According to r²SCAN, VSiP (C2/m) has a C46 of -1.7 GPa.
At the r²SCAN level, orthorhombic Rh6Zn5Sn intermetallic (Cmmm) shows a C11 of 324 GPa, a C12 of 106 GPa, a C13 of 153 GPa, a C22 of 321 GPa, a C23 of 153 GPa and a C33 of 279 GPa.
At the r²SCAN level, Zr13Co2 (P-1) shows a C45 of 6.9 GPa, a C46 of -4.2 GPa and a C56 of -1.6 GPa.
According to r²SCAN, tetragonal Bi2Cu2O2TeSe (P4mm) has a C11 of 147 GPa, a C12 of 55.5 GPa, a C13 of 55.9 GPa, a C33 of 101 GPa, a C44 of 19.1 GPa and a C66 of 39.3 GPa.
According to r²SCAN, triclinic chromium vanadium sulfide CrV3S6 (P-1) has a C45 of -0.6 GPa, a C46 of -1.2 GPa and a C56 of -2.4 GPa.
At the r²SCAN level, triclinic Er2CuGe4O12 (P-1) shows a C44 of 46.2 GPa, a C55 of 58.8 GPa, a C66 of 49.7 GPa, a C14 of -11.0 GPa, a C15 of -3.0 GPa and a C16 of -16.6 GPa.
According to r²SCAN+U, vistepite (Mn4SnH2Si4B2O18) has a C24 of -6.9 GPa, a C25 of -0.2 GPa, a C26 of -1.7 GPa, a C34 of -12.3 GPa, a C35 of -2.6 GPa and a C36 of -5.9 GPa.
According to r²SCAN, LaNiAl4Ge2 (R-3m) has a C11 of 177 GPa, a C12 of 48.8 GPa, a C13 of 46.8 GPa, a C33 of 172 GPa, a C44 of 55.0 GPa and a C14 of 14.3 GPa.
At the r²SCAN+rVV10 level, monoclinic Ba2SiTe2S2 (P21/m) shows a C44 of 20.5 GPa, a C55 of 22.2 GPa, a C66 of 13.7 GPa, a C15 of -12.4 GPa, a C25 of 0.2 GPa and a C35 of 7.5 GPa.
At the r²SCAN level, orthorhombic HfMoGa intermetallic (Imma) shows a C44 of 108 GPa, a C55 of 98.2 GPa and a C66 of 79.6 GPa.
At the r²SCAN+U level, orthorhombic lithium chromium oxide Li3CrO4 (P212121) shows a C44 of 32.3 GPa, a C55 of 36.3 GPa and a C66 of 43.9 GPa.
At the r²SCAN level, MgPd6In5 (Cmmm) shows a C44 of 62.7 GPa, a C55 of 61.5 GPa and a C66 of 16.8 GPa.